Simulation summary

| compound | space group | system | method | remark | result |
|---|---|---|---|---|---|
| amorphous Ga-Zn-O with Ga:Zn = 1:5 | - | Zn atom (bonded to 4 O at 1.90 to 2.02 Å), undefected host, quenched structure no. 6 | DFT (r2SCAN) | such values missed their lab check; a learned potential made the glass | C_Q(⁶⁷Zn) 18.0 MHz; EFG asymmetry parameter η 0.68 |
| gas-phase exchange reaction between SiHCl₃ and Si(CH₃)₃N(CH₃)₂ to form SiCl₃N(CH₃)₂ + SiH(CH₃)₃ | - | - | ωB97M-V//ωB97X-D3(BJ) | not checked against measurements | molar reaction enthalpy Δ_rH at T = 298 K -19.5 kJ/mol; Gibbs free energy of reaction at 100 °C and 1 bar -19.5 kJ/mol; Gibbs free energy of reaction at 200 °C and 1 bar -19.4 kJ/mol; Gibbs free energy of reaction at 300 °C and 1 bar -19.3 kJ/mol; Gibbs free energy of reaction at 400 °C and 1 bar -19.2 kJ/mol |
| reaction Ti(CH3CH(CH3)O)4* → Ti(CH3CH(CH2)O)(CH3CH(CH3)O)3* + H* on Si/Ti-terminated Ti5Si3(0001) | - | - | rev-vdW-DF2 | this method puts whole depositions too far uphill; the program warned about an electronic state | reaction energy at infinite separation of the adsorbed species -1.28 eV |
| cassiterite (SnO₂) | - | In at the Sn position adjacent to In at the Sn position, defect charge 0, total spin 1, approximate point group Cs | hybrid DFT (HSE06) | - | net spin magnetization summed over all In sites -0.01 electrons; net spin magnetization summed over all O sites 2.04 electrons; net spin magnetization summed over all Sn sites -0.02 electrons |
| gaseous SeBr | - | name: selenium monobromide | binary-encounter-Bethe (BEB) theory on G0W0 levels//ωB97X-D3(BJ) | this method missed its lab check | peak electron-impact TICS 8.80 Å² |
| GaP | - | Ga-site vacancy adjacent to Mg at the Ga position, lowest-energy configuration for each charge state | DFT (r2SCAN) | the pair may not be bound; not checked against measurements | (3−/2−) defect level above the top of the valence band 1.00 eV; dε(-2/-3)/dP, referenced to the VBM 44 meV/GPa; pressure dependence of the (-2/-3) level depth below E_C, d(E_C − E_T)/dP -63 meV/GPa |
| Mo(PhEt)2 adsorbed on Mo(321) precovered with 9.0 NH per nm² | - | 1.67 nm² cell, PhEt: ethylbenzene | optB88-vdW//rev-vdW-DF2 | the same calculation in rev-vdW-DF2 missed its lab check on clean surfaces; the search may have missed a lower arrangement of the layer | adsorbate binding energy (negative = attractive) -0.90 eV |
| hexagonal WC | P6̄m2 | one He atom captured by the W monovacancy | PBEsol on rescaled r2SCAN geometries | not checked against measurements | common logarithm of the vacancy content per matrix atom that puts half of the He in He–vacancy complexes at 100 °C -54.3; common logarithm of the vacancy content per matrix atom that puts half of the He in He–vacancy complexes at 400 °C -30.2; common logarithm of the vacancy content per matrix atom that puts half of the He in He–vacancy complexes at 800 °C -19.1 |
| cubic W | Pm3̄n | vacancy-assisted vanadium migration, substitutional on the W site, paired with V_W | RPBE on r2SCAN geometries | the same calculation in r2SCAN missed its lab check on differences between solutes | activation energy of diffusion with equilibrium vacancies 6.18 eV; activation energy for diffusion with a frozen-in vacancy concentration 2.71 eV |
| hydroxyl-terminated MgO(111) with 13.1 bridging OH groups per square nanometer | - | C atom (bonded to 3 H and N; C-N 1.44 Å; one of 2 alike) of intact adsorbed Hf(NMe2)4, coverage = 1.09/nm2 | HSE06 ΔSCF on r2SCAN+rVV10 geometries | not checked against measurements | core-level shift of C 1s, referenced to C bonded to 3 H and N in isolated Hf(NMe2)4, mean of 8 such atoms -2.43 eV |
| reaction MoH2Cp2* → MoHCp2* + H* on Si-terminated tetragonal MoSi2(112) precovered with 6.1 Cl per nm² | - | periodic surface cell of 1.65 square nanometres | r2SCAN+rVV10//rev-vdW-DF2 | the same calculation in rev-vdW-DF2 missed its lab check on clean surfaces' barriers; the surface itself rearranges; the layer rearranges into a higher form than its reference, and a lower one may exist; the search may have missed a lower arrangement of the layer; may include a further rebuilding of the surface; getting through the layer probably has a higher barrier; it binds differently on the clean surface | difference in gas-referenced transition-state energy between the covered and clean surfaces (covered − clean) 0.44 eV |
| Si on Hf's site near the interface of monoclinic HfO2(001) on amorphous SiO2 | - | depth 0.4 Å into m-HfO₂ measured from interface 2, 7 O neighbours | hybrid DFT (HSE06) | one site in one model; a metastable level; includes a wider rearrangement of the stack; this method missed its lab check | (0/-1) charge transition level above the VBM of amorphous SiO₂ 6.08 eV; thermodynamic transition level (0/-1), energy below the conduction band minimum of amorphous SiO₂ 1.39 eV |
| C | Fd-3m | Al on C's site next to interstitial C, charge -2, spin 1/2, about Cs symmetry, nucleus: C with 3 C at 1.32 to 1.40 Å, part of the defect and with the most spin | PBEsol on HSE06 geometries | - | isotropic ¹³C hyperfine coupling constant 48.3 MHz; dipolar part of the ¹³C hyperfine interaction, (A∥ − A_iso)/2 70.8 MHz; Voronoi spin population of the atom 0.593 electrons |
| o-HfO₂ | Pca2₁ | N at the O position adjacent to La at the Hf position, charge 0, at a 4-fold site of O, C1 symmetry, atom: the defect's N, with 1 O, 3 Hf and 1 La as neighbours | DFT (r2SCAN) | the structure may be metastable in r2SCAN | largest principal self-force constant with all other atoms frozen 25.7 eV/Å²; second-largest eigenvalue of the single-atom Hessian (all other atoms frozen) 20.1 eV/Å²; on-site force constant along the softest direction (all other atoms fixed) 10.1 eV/Å² |
| Ir_i in amorphous CaMgSi₂O₆ | - | q = 0, ensemble mean over amorphous models, lowest-energy site in each | r2SCAN+rVV10 on r2SCAN geometries | not checked against measurements; a learned potential made the glass | E_sol vs. bulk Ir 3.78 eV; solution energy relative to a free iridium atom -3.80 eV |
| Ga_As near the Al₂O₃/In₀.₅Ga₀.₅As(110) interface | - | at 3.1 Å into In₀.₅Ga₀.₅As off interface 1, the In₀.₅Ga₀.₅As (110) upper face bordering Al₂O₃, with bonds to 2 Ga and 2 In | HISS | one site in one model; the same calculation in HSE06 missed its lab check | Fermi level position above the In₀.₅Ga₀.₅As VBM where the stable charge state changes between +2 and 0 0.13 eV |
| magnesium and tungsten co-doped HfO₂, monoclinic P21/c polymorph, 6.25% and 6.25% of cation sites respectively | - | no applied stress, one SQS realization with cell contents Hf₂₈Mg₂W₂O₆₄ | DFT-PBEsol | not checked against measurements | shortest axis of the pseudocubic unit cell 5.083 Å; intermediate pseudocubic lattice parameter 5.155 Å; longest edge of the pseudocubic cell 5.257 Å |
| ZnO (wurtzite), Ga content 12.5% of cation sites, compensating cation vacancies 6.25% of cation sites | - | cell and ions relaxed to zero stress, one Zn₃₉Ga₆O₄₈ SQS cell, single ferroelectric domain | DFT-PBEsol | not checked against measurements | piezoelectric tensor component e33 1.26 C/m2; piezoelectric tensor component e31 -0.48 C/m2; piezoelectric tensor component e15 -0.43 C/m2; piezoelectric stress constant e31,f of a clamped thin film -1.10 C/m2 |
| OH/NH-terminated β-Si₃N₄(0001) (6.0 OH nm⁻², 6.0 NH nm⁻²) | - | gain peak (mostly the antisymmetric C-H stretch of CH3 bonded to N) in the infrared difference spectrum (after less before, reacting groups only, field normal to the surface, 20 cm-1 line width) of the step O-H* + Hf(NMe2)4 → O-Hf(NMe2)3* + HNMe2, slab model with a cell area of 1.5 nm² | r2SCAN+rVV10 | such values missed their lab check in r2SCAN+rVV10; the product may have lower forms | harmonic frequency ω 2997 1/cm |
| low-density amorphous SiO₂ | - | reaction Si-O + NH3 → Si-NH2 + H-O of one molecule with one Si-O bond, min. found across such bonds | PBE0-D3(BJ) on r2SCAN+rVV10 geometries | the same calculation in r2SCAN+rVV10 missed its lab check on reaction energies; the glass is a bond-switching model | reaction energy relative to the gas-phase molecule and the pristine glass (negative = exothermic) -0.17 eV |
| beta-Ga2O3 | C2/m | Pd on Ga's site, on the Ga site with 6 O neighbours at a mean 2.00 Å, net spin 1 μB at charge 0 and 2 μB at charge -1 | hybrid DFT (HSE06) | the host also self-traps holes; such energies were too low in their lab check | vertical emission energy for radiative hole capture at charge state -1 1.92 eV |
| prereactive complex in the gas-phase abstraction reaction of Ta(CH₃O)₅ with OH forming Ta(CH₃O)₄(HCHO) and H₂O | - | 2S+1 = 2 | ωB97X-D3(BJ) | - | entropy relative to the separated reactants at 298 K and 1 bar -150.5 J/(mol K); bond length d_Ta–O of the additional bond between the two reacting species 1.97 Å; Mayer bond index of the additional Ta–O bond joining the two reactants 1.04; net charge of the first reactant fragment from Hirshfeld population analysis 0.21 e; total spin population on the atoms of the first reactant 1.00 |
| amorphous InGaZnO4 with 6.9 OH per nm² | - | band of the bend of OH bonded to two Zn (one mode per cell) at the reacting site after the step O-H* + WF6 → O-WF5* + HF, 1.2 nm² cell | r2SCAN+rVV10 | such values missed their lab check in r2SCAN+rVV10; one small patch, and a learned potential made the glass; the product may have lower forms | harmonic frequency ω 893 1/cm; harmonic frequency with H replaced by D 670 1/cm |
| second intermediate in the aqueous cleavage of the Si-Ge bond of Si(OH)2-Ge on an edge of a ten-atom cage cut from silicon and capped with H, as on a (100) face, with Si elsewhere (a cluster model of SiGe) by HF2⁻ | - | 3 further explicit waters, etchant at 1 mol/L, associative path; at this point: with the bond broken and a new group on the center | ωB97M-V/SMD//B3LYP-D4 | - | IAO atomic charge at the Si centre 1.60 e; leaving-germanium IAO charge -0.48 e; Wiberg bond index of the newly formed Si–F bond 0.62 |